DFT results

* single N atom adsorbed on an a-InGaZnO4 slab bearing 6.9 OH per square nanometre, coverage 0.86 per nm²: ωB97M-V//r²SCAN+rVV10 (remark: not checked against measurements; one small patch, and a learned potential made the glass; the surface is metastable, as it has a lower form; a bond of the surface opens) adsorption energy E_ads (negative = exothermic) -1.66 eV, adsorption energy referenced to half a gas-phase N2 molecule 3.35 eV